K3Rh8As9 [Cm] | the learned potential PET-MAD, at its own relaxed structure and not DFT's | MLIP-relaxed volume: 22.35 A^3/atom | formation energy after relaxation with a machine-learned potential only: -0.566 eV/atom | distance to the convex hull for the structure optimised solely with a machine-learnt potential: 105 meV per atom
K2MnF5 [C2/m] | a learned potential, which relaxed it where DFT didn't | MLIP-relaxed volume: 18.13 A^3/atom | formation energy after relaxation with a machine-learned potential only: -2.893 eV/atom | distance to the convex hull for the structure optimised solely with a machine-learnt potential: 80 meV per atom
LiNi2Si3 [P6/mmm] | the learned potential PET-OMATPES, at its own relaxed structure and not DFT's | MLIP-relaxed volume: 13.16 A^3/atom | formation energy after relaxation with a machine-learned potential only: -0.282 eV/atom | distance to the convex hull for the structure optimised solely with a machine-learnt potential: 117 meV per atom
CsNbO3 [Pbcm] | a learned potential, which relaxed it where DFT didn't | MLIP-relaxed volume: 19.04 A^3/atom | formation energy after relaxation with a machine-learned potential only: -2.624 eV/atom | distance to the convex hull for the structure optimised solely with a machine-learnt potential: 105 meV per atom
CaZrSb [P4/nmm] | the learned potential PET-MAD, at its own relaxed structure and not DFT's | MLIP-relaxed volume: 26.67 A^3/atom | formation energy after relaxation with a machine-learned potential only: -0.913 eV/atom | distance to the convex hull for the structure optimised solely with a machine-learnt potential: 16 meV per atom
LiYC4 [I4_1/amd] | the learned potential PET-MAD, at its own relaxed structure and not DFT's | MLIP-relaxed volume: 12.67 A^3/atom | formation energy after relaxation with a machine-learned potential only: 0.236 eV/atom | distance to the convex hull for the structure optimised solely with a machine-learnt potential: 480 meV per atom
NiPtO6H6 [P1] | a learned potential, which relaxed it where DFT didn't | MLIP-relaxed volume: 7.27 A^3/atom | formation energy after relaxation with a machine-learned potential only: -1.045 eV/atom | distance to the convex hull for the structure optimised solely with a machine-learnt potential: -13 meV per atom
Ba3GdN3 [P63/m] | the learned potential PET-OMATPES, at its own relaxed structure and not DFT's | MLIP-relaxed volume: 26.10 A^3/atom | formation energy after relaxation with a machine-learned potential only: -0.702 eV/atom | distance to the convex hull for the structure optimised solely with a machine-learnt potential: 288 meV per atom
Gd2LuRhS6 [P2_1/c] | the learned potential PET-OMATPES, at its own relaxed structure and not DFT's | MLIP-relaxed volume: 20.79 A^3/atom | formation energy after relaxation with a machine-learned potential only: -1.862 eV/atom | distance to the convex hull for the structure optimised solely with a machine-learnt potential: 64 meV per atom
Na2AuBO4 [C2/c] | a learned potential, which relaxed it where DFT didn't | MLIP-relaxed volume: 16.34 A^3/atom | formation energy after relaxation with a machine-learned potential only: -1.583 eV/atom | distance to the convex hull for the structure optimised solely with a machine-learnt potential: 125 meV per atom
Hf4Ti2SbAs2 [I-4m2] | a learned potential, which relaxed it where DFT didn't | MLIP-relaxed volume: 18.68 A^3/atom | formation energy after relaxation with a machine-learned potential only: -0.809 eV/atom | distance to the convex hull for the structure optimised solely with a machine-learnt potential: 53 meV per atom
Na2LaGeO4F [I4/mcm] | the learned potential PET-MAD, at its own relaxed structure and not DFT's | MLIP-relaxed volume: 12.49 A^3/atom | formation energy after relaxation with a machine-learned potential only: -2.674 eV/atom | distance to the convex hull for the structure optimised solely with a machine-learnt potential: 34 meV per atom